Simulation summary

With MS-PBEl, we obtain for SrZnSi (P63/mmc) a theoretical VBM–CBM gap of 0.00 eV. Calculations on Ge1 Ni2 Sb1 Y1 (I4mm, tetragonal) with WC yield a DOS near E_F (about ±0.2 eV) of 0.476 states/eV per atom. Calculations on TaW4Nb (Cmm2) with DFT (PBEsol) yield an electrical resistivity at 300 K of 7.1 μΩ-cm. With M06-SX, we obtain for Hf2 La2 O7 (C2/m, monoclinic) a theoretical VBM–CBM gap of 5.70 eV. As measured, Hf2 La2 O7 (Fd-3m) has a band gap of 5.6 eV (film, photoconductivity). Calculations on Ca1 F6 Pb1 (R-3, rhombohedral) with AFQMC yield a cohesive energy of 4.189 eV per atom. With MS2, we obtain for Al6 Ga3 Hf1 Zr2 (Fmmm, orthorhombic) (remark: doubtful: it includes the strain energy of another functional's geometry) an E_f of -0.51 eV per atom. Calculations on Hf1 Mg2 Zn3 (P4/mmm, tetragonal) with DFT (PBEsol) (remark: without LO-TO splitting) yield a highest Γ-point phonon frequency of 243 cm⁻¹. Calculations on Al1 Cu2 Ga1 S4 (I-42m, tetragonal) with PET-OMAD-S (machine-learned potential) (remark: without LO-TO splitting) yield a highest Γ-point phonon frequency of 440 cm⁻¹.